Simulation summary

At the DD-r²SCAN level, a Co_Sn center in rutile SnO2 (P42/mnm) (minimum-energy configuration at every charge state) (remark: not checked against measurements) shows a relaxation volume of the defect with charge 0 of -10.1 Å^3.
According to HSE, the S_O-S_O associate in monoclinic HfO2 (P21/c) (minimum-energy configuration at every charge state) (remark: not checked against measurements) has a relaxation volume at charge +2, Fermi level at the top of the valence band of 9.2 Å^3, an Ω_rel for q = +2 with E_F at the conduction-band minimum of 9.3 Å^3, a rate of change of the formation energy with equibiaxial tensile strain in (001), charge +2, Fermi level at the top of the valence band of -396 meV/% and a linear coefficient of E_f(ε) for uniaxial stress in the [100] direction, ε > 0 in tension, charge state +2, ε_F at the VBM of -11 meV/%.
At the HSE level, the Sn_Zn-Va_Zn associate in ZnO (minimum-energy configuration at every charge state) (remark: not checked against measurements) shows a relaxation volume at charge +1, Fermi level at the top of the valence band of 10.7 Å^3, an Ω_rel for q = +1 with E_F at the conduction-band minimum of 13.2 Å^3, a rate of change of the formation energy with equibiaxial tensile strain in (001), charge +1, Fermi level at the top of the valence band of -211 meV/%, a rate of change of the formation energy with uniaxial-stress tensile strain along [100], q = +1, Fermi energy at the valence band edge, lowest value over orientations of -61 meV/% and a formation energy change per unit tensile strain under [100] uniaxial stress, highest value over orientations, q = +1, E_F at the valence band maximum of -58 meV/%.
At the DD-r²SCAN level, As on Si's site next to Be on Si's site in 4H-SiC (P63mc) (in its lowest form at each charge) (remark: not checked against measurements) shows a relaxation volume of the defect with charge 0 of 1.7 Å^3, a dE_f/dε for biaxial strain in the (001) plane, tension positive, q = 0 of -34 meV/%, a rate of change of the formation energy with uniaxial-stress tensile strain along [100], q = 0, lowest value over orientations of -27 meV/% and a maximum ∂E_form/∂ε over orientations, uniaxial tension along [100] with lateral relaxation, charge state 0 of -7 meV/%.
At the HSE level, the N_O-Sn_Ga associate in beta-Ga2O3 (C2/m) (minimum-energy configuration at every charge state) (remark: not checked against measurements) shows a relaxation volume at charge +1, Fermi level at the top of the valence band of 8.3 Å^3 and an Ω_rel for q = +1 with E_F at the conduction-band minimum of 15.7 Å^3.
According to DD-r²SCAN, a La_i center in zinc-blende ZnS (ground-state configuration along the migration path) (remark: not checked against measurements) has a relaxation volume at charge +3, Fermi level at the top of the valence band of 45.8 Å^3 and an Ω_rel for q = +3 with E_F at the conduction-band minimum of 75.5 Å^3.
At the DD-r²SCAN level, the Sc_Mg-Va_Mg associate in MgO (minimum-energy configuration at every charge state) (remark: not checked against measurements) shows a relaxation volume at charge -1, Fermi level at the top of the valence band of 5.8 Å^3, an Ω_rel for q = -1 with E_F at the conduction-band minimum of -4.6 Å^3, a min. slope of formation energy vs. (001) biaxial tensile strain across orientational variants of the defect, q = -1, E_F = VBM of -97 meV/%, a biaxial strain coefficient of the defect formation energy ((001) plane, tensile positive), highest value over all orientations, charge state -1, Fermi energy at the valence-band edge of -79 meV/%, a rate of change of the formation energy with uniaxial-stress tensile strain along [110], q = -1, Fermi energy at the valence band edge, lowest value over orientations of -45 meV/% and a formation energy change per unit tensile strain under [110] uniaxial stress, highest value over orientations, q = -1, E_F at the valence band maximum of -30 meV/%.
At the HSE level, the F_N-Fe_Ga associate in GaN (minimum-energy configuration at every charge state) (remark: not checked against measurements) shows a relaxation volume at charge +1, Fermi level at the top of the valence band of 7.9 Å^3, an Ω_rel for q = +1 with E_F at the conduction-band minimum of 14.0 Å^3, a rate of change of the formation energy with equibiaxial tensile strain in (001), charge +1, Fermi level at the top of the valence band of -186 meV/%, a rate of change of the formation energy with uniaxial-stress tensile strain along [100], q = +1, Fermi energy at the valence band edge, lowest value over orientations of -67 meV/% and a formation energy change per unit tensile strain under [100] uniaxial stress, highest value over orientations, q = +1, E_F at the valence band maximum of -56 meV/%.
According to r²SCAN, the Ca_Y-Hf_Y associate in cubic Y2O3 (Ia-3) (minimum-energy configuration at every charge state) (remark: not checked against measurements) has a relaxation volume of the defect with charge 0 of -6.3 Å^3, a (dE_f/dε_∥)_min over orientations, (001) biaxial strain, tension positive, q = 0 of 53 meV/%, a biaxial strain coefficient of the defect formation energy ((001) plane, tensile positive), highest value over all orientations, charge state 0 of 67 meV/%, a rate of change of the formation energy with uniaxial-stress tensile strain along [110], q = 0, lowest value over orientations of 4 meV/% and a maximum ∂E_form/∂ε over orientations, uniaxial tension along [110] with lateral relaxation, charge state 0 of 41 meV/%.
According to r²SCAN, an Ar_i center in cubic Ni3Si (Pm-3m) (another low site, Ar takes a site of Si and pushes that atom out, Ar next to 11 Ni and 2 Si, host Si/Ni displaced off the lattice sites, 0.51 Å from the nearest ideal Si site) (remark: rough, from a coarse k-mesh) has a relaxation volume of 31.2 Å^3.
At the DD-r²SCAN level, the S_N-H_i associate in cubic BN (F-43m) (minimum-energy configuration at every charge state) (remark: not checked against measurements) shows a relaxation volume of the defect with charge 0 of 12.9 Å^3, a dE_f/dε for biaxial strain in the (001) plane, tension positive, q = 0 of -519 meV/%, a rate of change of the formation energy with uniaxial-stress tensile strain along [110], q = 0, lowest value over orientations of -264 meV/% and a maximum ∂E_form/∂ε over orientations, uniaxial tension along [110] with lateral relaxation, charge state 0 of -260 meV/%.
According to r²SCAN, a Bi_Ga center in GaAs (minimum-energy configuration at every charge state) has a relaxation volume at charge +1, Fermi level at the top of the valence band of 22.5 Å^3, an Ω_rel for q = +1 with E_F at the conduction-band minimum of 40.2 Å^3, a rate of change of the formation energy with equibiaxial tensile strain in (001), charge +1, Fermi level at the top of the valence band of -117 meV/% and a linear coefficient of E_f(ε) for uniaxial stress in the [110] direction, ε > 0 in tension, charge state +1, ε_F at the VBM of -57 meV/%.